Computed values

Al$_3$Ru$_4$Ti (space group P4/mmm) by MS0 => energy of formation -0.83 eV per atom
Bi$_3$S$_4$Se$_2$Y (space group Pm) by DFT-LDA (remark: doubtful: it includes the strain energy of another functional's geometry) => energy of formation -0.80 eV per atom
Cr$_3$MoNb$_2$ (space group R$\bar{3}$m) by SevenNet-0 (machine-learned potential) => energy of formation -0.13 eV per atom
GaSeZr (space group P4/nmm) by HSE (remark: doubtful: it includes the strain energy of another functional's geometry) => energy of formation -1.08 eV per atom
Pt$_2$Ti (space group Cmcm) by r²SCAN => energy of formation -0.93 eV per atom
Cu$_4$PSi (space group R$\bar{3}$m) by r²SCAN => energy of formation -0.03 eV per atom
Br$_6$CdTh (space group C2/m) by r²SCAN+D3(BJ) => energy of formation -1.78 eV per atom
KAlO2 (space group P63/mmc) by r²SCAN => energy of formation -2.60 eV per atom [measured: KAlO2 (Pbca): formation enthalpy -1141 kJ/mol, or -2.956 eV/atom (298 K)]
CdPbTe$_2$ (space group R3m) by GGA-PBEsol => energy of formation -0.24 eV per atom
CsSe$_3$Sn (space group P$\bar{1}$) by rSCAN (remark: doubtful: it includes the strain energy of another functional's geometry) => energy of formation -0.79 eV per atom
Sb$_2$SrTl$_2$ (space group R$\bar{3}$m) by PET-OMat-S (machine-learned potential) => energy of formation -0.32 eV per atom
Na2CaCd2Te4 (space group C2/m) by GGA-PBEsol => energy of formation -0.80 eV per atom